According to HSE06+SOC, Hg0.125Zn0.875Te/In0.9375Ga0.0625P0.625Sb0.375 on GaSb(110) (remark: this method failed a lab check: barrier for electrons) has an electron barrier from the first layer into the second of -0.923 eV.
According to r2SCAN with HSE06 band edges, the VPd3/aluminum nitride (10-10) interface (remark: this method failed its lab check) has an electron barrier of 2.82 eV and a hole barrier of 2.79 eV.
At the HSE06+SOC level, Zn0.1875Cd0.8125S/ZnSe on GaAs(001) shows an electron barrier from the first layer into the second of 0.672 eV, a hole barrier from the first layer into the second of -0.582 eV, a calculated first layer's gap of 2.228 eV and a calculated second layer's gap of 2.318 eV.
According to a dielectric-dependent hybrid+SOC, PbZr0.75Sn0.25O3/PbHfO3 on LaScO3(001) (remark: this method failed a lab check: barrier for electrons) has an electron barrier from the first layer into the second of 0.091 eV.